Computed values

L12 LaPd3 (space group Pm-3m)
functional: rev-vdW-DF2
computed band gap: 0.0 eV
lab value: band gap 0 eV (a metal, no gap)

orthorhombic Cu3SbSe4 (space group Fmm2)
functional: hybrid DFT (HSE06)
computed band gap: 0.0 eV
lab value: Cu3SbSe4 (I-42m): band gap 0.3 eV (direct, approximate)

Fe5B2 (space group Cmmm)
functional: hybrid DFT (HSE06)
computed band gap: 0.0 eV

Mg2HgC3N6 (space group C2/m)
functional: DFT (r2SCAN)
remark: doubtful
computed band gap: 1.8 eV

Sr3N2 (space group R-3c)
functional: N12
remark: doubtful: the gap is so narrow that the bands may be crossed or inverted
computed band gap: 0.1 eV

Ge3Si3C4 (space group R3m)
functional: MS-PBEl
computed band gap: 0.0 eV

rhombohedral Sn6H12N3OP (space group R3m)
functional: r²SCAN+rVV10
computed band gap: 2.3 eV

monoclinic ordered Al1.5Ga0.5Se3 (space group Cm), +3% biaxial strain in the (001) plane, other dimensions held
functional: GLLB-SC
computed band gap: 3.4 eV